Computed values

Calculations on strontium zincate (space group R-3m, #166) (+2% equibiaxial strain in (10-10), other strain components zero) with r2SCAN yield a nearest-neighbor distance averaged over all atoms of 1.956 Å, a shortest Sr–neighbor distance in the first coordination shell of 2.557 Å and a maximum first-shell bond length around strontium of 2.573 Å.